First-principles data

ωB97M-V/C-PCM//B3LYP-D4 predicts that the aqueous cleavage of the Si-H bond of Si(BH3⁻)(SiH3)(OH)-H (a cluster model of silicon with boron) by OH⁻ (1 M etchant, 3 more waters treated explicitly, associative channel) (remark: this method missed its lab check; continuum solvation is poor at so high a charge) has a ΔG of the reactant complex vs. separated reactants (25 °C) of 21.7 kJ/mol, an activation free energy from the separated reactants to the first transition state (Si–O bond formation) at 25 °C of 71.5 kJ/mol, a Gibbs free energy at 25 °C of adduct intermediate Int1 referenced to the infinitely separated reactants of 66.9 kJ/mol, a G_rel(TS2) at 25 °C (Si–H bond rupture, isolated reactants = 0) of 74.6 kJ/mol, a free energy of intermediate 2, with the bond cleaved and a new group on the centre, relative to the isolated reactants at 25 °C of 28.1 kJ/mol and a G(TS3, H transfer) − G(isolated reactants) at 25 °C of 31.6 kJ/mol.
transition-state theory on rev-vdW-DF2//r2SCAN+rVV10 gives the reaction H2 → H* + H* on Cu (100), bare (1.01 nm² slab cell, gas phase at 10 Pa) (remark: r2SCAN+rVV10 missed its lab check on barriers) an Ea(from adsorbed state, 250 °C) in the Arrhenius rate law of 0.28 eV, a decadic logarithm of the rate coefficient in s⁻¹ for reaction out of the adsorbed state at 250 °C of 9.3, a base-10 logarithm of the reverse rate coefficient in s⁻¹ at 250 °C of 5.3 and a log10 of the reactive sticking probability at 250 °C of -6.0.
rev-vdW-DF2 predicts that CCHCHCCCHCC adsorbed on the Ir(211) surface (remark: this method missed its lab check) has a formation energy with CH₄(g) and H₂(g) as reference states of 8.79 eV.
ωB97M-V//ωB97X-D3(BJ) gives the gas-phase dissociative ionization e⁻ + MoF5(NH2) → MoF5 + NH2⁺ + 2 e⁻ (remark: not checked against measurements) a thermochemical threshold at 0 K of 13.12 eV.
rev-vdW-DF2 on r2SCAN+rVV10 geometries predicts that the reaction Si-Si + NH3 → Si-NH2 + H-Si of one molecule with one Si-Si bond in a-SiC:H with 42 at.% H (modeled as Si₄₀C₄₄H₆₀) (minimum from a search over such bonds) (remark: barely checked against measurements; the glass is a bond-switching model; probably about 0.2 eV too low, to judge by coupled cluster on molecules) has an E(TS) − E(free molecule) − E(empty glass) of 1.38 eV.
LAK on r2SCAN geometries predicts that tetragonal SnO₂ (P42/mnm) doped with 8.6×10²⁰ cm⁻³ Ge (3.12% of the Sn sites) (neutral dopants on a regular lattice, r2SCAN cell of the dopant-free crystal, SOC off) (remark: not checked against measurements) has a free-carrier-to-dopant ratio n_free/N_dop (carriers in host bands) of 0.00.
LAK + Boltzmann transport with a constant mean free path predicts that cubic Au in #225 (geometry optimized at the r²SCAN level) (remark: the same calculation in r2SCAN missed its lab check) has a low-field Hall coefficient R0 at T = 295 K of -0.742 ×10⁻¹⁰ m³/C.
r2SCAN ΔSCF gives amorphous InGaZnO4 (cooled at 270 K/ps) (defect-free, quenched sample 4) (remark: such values missed their lab check; a learned potential made the glass) a change in the average core-level separation Eb(O 1s) − Eb(In 3d) compared with the In₂O₃ crystal of 0.15 eV, a shift in the mean binding-energy separation (O 1s minus Ga 2p) with respect to crystalline β-Ga₂O₃ of -0.50 eV and a change in the average core-level separation Eb(O 1s) − Eb(Zn 2p) compared with the ZnO crystal of -0.42 eV.